Calculated properties

crystal	symmetry	system	method	remark	result
gas-phase dissociative electron attachment e⁻ + isoprene → CH3C(CH2)CHCH + H⁻	-	parent molecule: 2-methyl-1,3-butadiene	CCSD(T)//ωB97X-D3(BJ)	not checked against measurements	thermodynamic threshold energy at 0 K 4.01 eV
gaseous GaMe3(AsH3)	-	-	PBE0-D3(BJ)	-	Ga-L bond length (L bound through C) 1.976 Å; Ga-L bond length (L bound through As) 2.795 Å; IAO partial charge of the central Ga atom 0.77 e; Bader charge of the central Ga atom 1.29 e
NH₂N* dissociation to NH₂* + N* at the (321) surface of molybdenum	-	-	rev-vdW-DF2	-	N–N distance at the transition state (breaking bond) 1.77 Å; absolute value of the transition-state imaginary frequency, frozen slab 534 cm-1; q_Bader(ads) at the TS -1.12 e; zero-point vibrational energy correction to the forward reaction barrier -0.09 eV
α-cristobalite SiO2(101) with 4.9 single silanols per nm²	-	reaction O-Hf(NEtMe)3* → O-Hf(NEtMe)(NMeCHMe)* + HNEtMe (hydrogen transfer between ligands; following O-H* + Hf(NEtMe)4 → O-Hf(NEtMe)3* + HNEtMe; the grafted Hf is bonded to one O and one OH of the surface), 1.63 nm² cell	transition-state theory on ωB97M-V//r2SCAN+rVV10	not checked against measurements; the products lie above the transition state	lg(k/s⁻¹) at 100 °C -7.1; lg(k/s⁻¹) at 200 °C -2.9; lg(k/s⁻¹) at 300 °C -0.1; lg(k/s⁻¹) at 400 °C 1.9
single N-for-Ti substitution 4.2 Å under the Al-terminated (110) face of γ-phase TiAl	-	N ends up off the lattice site after optimization, indexed with 4 atoms per unit cell	r2SCAN+rVV10 on rescaled rev-vdW-DF2 geometries	the same calculation in rev-vdW-DF2 missed its lab check on pure metals; the slab may have a lower magnetic state	substitutional incorporation energy (N source: gaseous NH₃ minus 3/2 H₂, Ti sink: crystalline Ti) 0.59 eV
amorphous oxide of In and Zn in the atomic ratio 5:1	-	O atom (bonded to 3 In and 1 Zn at 2.04 to 2.17 Å), defect-free quenched configuration #1	HSE06 on r2SCAN geometries	such values missed their lab check; a learned potential made the glass	¹⁷O C_Q 1.98 MHz
Ge/Ti co-substituted Pca2₁ Hf₀.₅Zr₀.₅O₂ (Ge on 6.25% of cation sites, Ti on 6.25% of cation sites)	-	zero stress, one Hf₁₄Zr₁₄Ge₂Ti₂O₆₄ special quasirandom structure (SQS)	DFT-r2SCAN	not checked against measurements	tr(ε∞)/3 4.91
polar orthorhombic Hf₀.₅Zr₀.₅O₂ (space group 29) with cation-site Sb at 18.8% and compensating O vacancies on 4.69% of the O sublattice	-	at zero stress, single quasirandom Hf₁₃Zr₁₃Sb₆O₆₁ supercell without domain walls, tensor axes: 1 long axis, 3 along P (P = 0 in fluorite)	DFT-r2SCAN	not checked against measurements	substrate-clamped piezoelectric response d33,f along c -3.67 pm/V
amorphous oxide of In and Ga in the atomic ratio 2:1	-	In atom (neighbours O at 2.17, 2.23, 2.23, 2.25 and 2.29 Å; H at 1.86 Å; nearest metal In at 3.19 Å; 1.86 Å from the defect) at an O vacancy holding two H (charge 0; as two H on metals; the missing O was bonded to 4 In; nearest metals In at 2.1 Å, In at 2.2 Å, In at 2.6 Å, In at 2.6 Å and In at 3.5 Å)	LAK ΔSCF on r2SCAN geometries	not checked against measurements; a learned potential made the glass	In 3d core-level shift (CLS) from the mean In binding energy in the pristine film 0.21 eV
second intermediate in the aqueous cleavage of the Ge-O bond of Ge(OH)3-OGe(OH)3 (a cluster model of GeO2) by acid hydrolysis with H3O⁺	-	3 further explicit waters, etchant at 1 mol/L, associative path; at this point: adduct	B3LYP-D4/C-PCM	-	internuclear distance of the scissile Ge–O bond to the leaving group 1.948 Å
diamond cubic Si	-	(Mnᵢ–B_Si) defect complex, +1 charge state, S = 5/2, near-C3v symmetry	DFT-HSE06	-	combined contribution of all boron atoms to the net spin magnetisation 0.05 electrons; combined contribution of all manganese atoms to the net spin magnetisation 4.12 electrons; combined contribution of all silicon atoms to the net spin magnetisation 0.82 electrons
a-Ta₂O₅ with a surface OH coverage of 4.7 per nm²	-	reaction O-H* + MoO2Cl2 → O-MoOCl2(OH)* at a full inhibitor layer of acetic acid (bound by AcOH + OH* → C2H3O2* + H2O; 3.9 per nm²), less one molecule per cell,, at a gas pressure of 10 Pa, in a 1.27 nm² simulation cell	transition-state theory on r2SCAN+rVV10	not checked against measurements; from a constrained structure, not a true saddle; one patch of a glass that a learned potential made; the slab has a lower form; with estimated vibrations	log10 of the forward prefactor in s⁻¹ at 400 °C, with the adsorbed state as the initial state 13.2; log10[k(400 °C)/s⁻¹] for the adsorbed precursor state reacting 1.5
OBO* dissociation to BO* + O* at the (111) surface of iridium	-	-	r2SCAN+rVV10//rev-vdW-DF2	not checked against measurements	ΔE_rxn (species adsorbed separately) 0.71 eV
CH₃ surface species on the mixed Al–Ni termination of NiAl(110) with cyclopentadienyl (Cp) preadsorbed at an areal density of 2.4 nm⁻²	-	1.64 nm² surface supercell	RPBE//rev-vdW-DF2	the same calculation in rev-vdW-DF2 missed its lab check on clean surfaces; the search may have missed a lower arrangement of the layer; the clean surface's cell may differ in width	ΔE_ads relative to the clean surface (positive = weaker adsorption) 0.24 eV
an isolated pair of neutral Cr and Au atoms	-	lowest electronic state found, the interaction energy over the bare nuclei's repulsion	scalar-relativistic r2SCAN	not checked against measurements	screening function φ(1.3 Å) 0.00195; screening function φ(1.4 Å) 0.00134; screening function φ(1.5 Å) 0.000886; screening function φ(1.6 Å) 0.000561; screening function φ(1.8 Å) 0.000158; screening function φ(2 Å) -5.12e-05
zinc-blende GaAs	F-43m	interstitial C, charge +1, spin 1/2, about C2v symmetry, nucleus: Ga with 4 As at 2.43 to 2.46 Å, 3.47 Å from the atom with the most spin, mean of 4 alike	DFT-HSE06	the isotropic part lacks core polarization	⁶⁹Ga A-tensor eigenvalue of least magnitude 106 MHz; ⁶⁹Ga A-tensor eigenvalue of intermediate magnitude 106 MHz; principal value of A(⁶⁹Ga) with the greatest magnitude 133 MHz
ionizing collision of an electron with a free SOF molecule producing SO + F⁺ + 2e	-	-	ωB97M-V//ωB97X-D3(BJ)	not checked against measurements	thermodynamic threshold energy at 0 K 21.14 eV
an isolated pair of neutral Y and Ba atoms	-	lowest electronic state found, head-on collision, by centre-of-mass energy	scalar-relativistic MP2	not checked against measurements	r_min at 1 eV 2.692 Å; r_min at 10 eV 1.923 Å; r_min at 30 eV 1.617 Å; r_min at 100 eV 1.280 Å; r_min at 300 eV 0.980 Å; r_min at 1000 eV 0.708 Å
hydroxylated monoclinic HfO2(-111), with 2.3 terminal OH and 2.3 bridging OH per nm²	-	(dimethylamino)trimethylsilane adsorbed, 1.31 nm² cell	transition-state theory on r2SCAN+rVV10	not checked against measurements	Arrhenius activation energy of molecular desorption at 250 °C 1.11 eV; base-10 logarithm of the Arrhenius A factor for non-dissociative desorption in s⁻¹ at 250 °C 19.9; log10 of the rate coefficient for molecular desorption in s⁻¹ at 150 °C 6.7; log10 of the rate coefficient for molecular desorption in s⁻¹ at 250 °C 9.2; log10 of the rate coefficient for molecular desorption in s⁻¹ at 350 °C 10.9; log10 of the rate coefficient for molecular desorption in s⁻¹ at 450 °C 12.1
gas-phase reaction e + In(NH₂)₂ → NH₂⁺ + In(NH₂) + 2e	-	-	B2GP-PLYP-D3(BJ)//ωB97X-D3(BJ)	not checked against measurements	thermodynamic threshold energy at 0 K 12.21 eV
SiH₂I₂ on β-Si₃N₄(0001) with 6.0 F and 6.0 NH per nm²	-	undissociated, 0.67 molecules/nm²	r2SCAN+rVV10	-	Bader net charge on the adsorbed molecule or its fragments 0.05 e; ΔE_vac on adsorption 0.08 eV
a-Al₂O₃ with a surface OH coverage of 7.2 per nm²	-	reaction [C4H9O3P]H* + MoOCl4 → [C4H9O3P]MoOCl3* + HCl at a full inhibitor layer of butylphosphonic acid (bound by BuPO3H2 + OH* → PC4H10O3* + H2O; 5.4 per nm²), less one molecule per cell,, at a gas pressure of 10 Pa, in a 1.11 nm² simulation cell	transition-state theory on rev-vdW-DF2//r2SCAN+rVV10	not checked against measurements; one patch of a glass that a learned potential made; the reference layer relaxed to a lower form; the slab has a lower form; with estimated vibrations	kB T² d ln k/dT for the reaction from the adsorbed state at 400 °C 1.03 eV; log10[k(400 °C)/s⁻¹] for the adsorbed precursor state reacting 4.2; log10 of the reaction probability at 400 °C -7.3
gas-phase reaction In(nacnac) → In + nacnac	-	nacnac: N,N'-dimethyl-2,4-pentanediiminato	PBE0-D3(BJ)	not checked against measurements; spin-orbit coupling is treated only roughly	reaction enthalpy for bond cleavage at 298 K 321.7 kJ/mol; reaction entropy at a temperature of 298 K and a pressure of 1 bar 160 J/(mol K)
Ge(100)-(2×1), with one OH and one H on each dimer, and every OH on the same side of the row	-	band of the Ge-H stretch of GeH bonded to three Ge (one mode per cell) at the reacting site before the step O-H* + MoO2Cl2 → O-MoO2Cl* + HCl, 1.3 nm² cell	rev-vdW-DF2	-	harmonic wavenumber 1977 cm-1
Al_Hf + V_O complex at the (010)-plane 180° domain wall in Pca2₁ orthorhombic HfO₂	-	X2^- mode changes sign across the DW, polar layers unshifted (locally Pbca), q = +1, pair at (0, 0, 0) and (-0.25, -0.25, -0.25) in the nonpolar reference cell, O_3c site, 1 pair/53 Å² of DW, DW motion by O shifts across the cation plane	r2SCAN on r2SCAN+rVV10 geometries	not checked against measurements	Eb of the pristine domain wall (same wall area) 0.856 eV
wurtzite AlN with Mg on 8.33% of the cation sites and Ti on 8.33% of the cation sites	-	(0001) film at +2% biaxial strain, one quasi-random Al40Mg4Ti4N48 cell	r2SCAN+rVV10	-	cell volume normalized per cation site 21.86 Å^3; axial ratio c/a 1.526; u_avg (wurtzite internal parameter) 0.3922; (σxx + σyy)/2 with z along the plane normal, tensile positive 7.8 GPa
amorphous oxide of In and Zn in the atomic ratio 1:1	-	O atom (bonded to 1 In and 3 Zn; 3.10 Å from the defect) at interstitial H (charge -1; as a hydroxyl; nearest metals Zn at 2.4 Å, Zn at 2.6 Å, Zn at 2.7 Å, Zn at 2.7 Å and Zn at 2.9 Å)	DFT-r2SCAN	such values missed their lab check; a learned potential made the glass; it may ionize in a larger cell; metals trap two of the electrons, and in HSE06 such forms are almost never as stable as charge +1; includes a lasting rearrangement of the glass	¹⁷O C_Q -1.55 MHz; quadrupolar asymmetry parameter ηQ 0.58
Ru(PhEt)(chd) adsorbed on Ru(0001) precovered with 7.5 NH per nm²	-	1.59 nm² cell, PhEt: ethylbenzene, chd: 1,3-cyclohexadiene	RPBE//rev-vdW-DF2	the same calculation in rev-vdW-DF2 missed its lab check on clean surfaces; it binds differently on the clean surface	ΔE_ads relative to the clean surface (positive = weaker adsorption) -0.04 eV
two H trapped at one O vacancy in amorphous In–Ga–O with an In:Ga cation ratio of 1:2	-	averaged over sites	DFT-HSE06	a learned potential made the glass; not checked against measurements; the RPA puts such levels lower in energy	transition level (0/2+) below Ec -0.39 eV; thermodynamic transition level ε(+2/0) measured downwards from the CBM, after any downhill hop in each charge state -0.33 eV
intermediate in the aqueous cleavage of the Ge-Ge bond of Ge(GeH3)F2-GeH3 (a cluster model of germanium) by HF	-	3 further explicit waters, etchant at 1 mol/L, direct path with no adduct; at this point: with the bond broken and a new group on the center	ωB97M-V/SMD//B3LYP-D4	-	intrinsic atomic orbital (IAO) charge on the Ge center 1.48 e; leaving Ge atom charge (IAO) -0.31 e
gas-phase reaction SiCp(OMe)3 → Si(OMe)3 + Cp	-	-	ωB97M(2)//PBE0-D3(BJ)	not checked against measurements	reaction enthalpy for bond cleavage at 298 K 340.7 kJ/mol
reaction Cu(dmap)2(g) + H2(g) → Cu(s) + 2 Hdmap(g)	-	Hdmap: 1-dimethylamino-2-propanol, dmap: 1-dimethylamino-2-propoxide	r2SCAN+rVV10//rev-vdW-DF2	this method missed its lab check, putting depositions too far uphill	ΔE_elec of reaction -1.37 eV; ΔrG at 200 °C, pi = 1 bar for every gas -1.50 eV; ΔrG at 300 °C, pi = 1 bar for every gas -1.57 eV; ΔrG at 400 °C, pi = 1 bar for every gas -1.63 eV